DFT results

[SCAN] Li5AgO4 (C2/m) (remark: doubtful: it includes the strain energy of another functional's geometry): ΔHf = -1.7 eV per atom
[r2SCAN] MnRh2Ga4 (P4/mmm): ΔHf = -0.5 eV per atom
[LDA] UCoGa (P-62m) (remark: doubtful: it includes the strain energy of another functional's geometry): ΔHf = -0.3 eV per atom
[r²SCAN+rVV10] Pt3S2Se2Te2 (P3m1): ΔHf = -0.4 eV per atom
[PBEsol] Y2FeNiGe4 (Amm2): ΔHf = -0.7 eV per atom
[TM] Ti4Ga2Sn5Ge (Cm) (remark: doubtful: it includes the strain energy of another functional's geometry): ΔHf = -0.4 eV per atom
[SCAN] HfFeNiSi2 (Cccm) (remark: doubtful: it includes the strain energy of another functional's geometry): ΔHf = -0.7 eV per atom
[PBEsol] Sc3RuRh2Ga3 (P-62m): ΔHf = -0.8 eV per atom
[PET-OMat-S (machine-learned potential)] Ta2P3 (C2/m): ΔHf = -0.6 eV per atom
[PBEsol] RbLiIrCl6 (P-31m): ΔHf = -1.0 eV per atom
[RPA@PBEsol] FeIr2Ge (Fm-3m) (remark: doubtful: it includes the strain energy of another functional's geometry): ΔHf = -0.1 eV per atom
[PET-MAD-S 1.6 (machine-learned potential)] In5N3PAs (R3m): ΔHf = 0.0 eV per atom
[PBEsol] Fe2Pt2Ni5 (C2/m): ΔHf = 0.0 eV per atom
[r2SCAN] Au2C2N2SeS (Pm) (remark: doubtful: it includes the strain energy of another functional's geometry): ΔHf = 0.4 eV per atom
[PBEsol] Nb2MoCrN4 (P-6m2): ΔHf = -0.9 eV per atom
[LAK] MoNi5 (P-62m) (remark: doubtful: it includes the strain energy of another functional's geometry): ΔHf = 0.1 eV per atom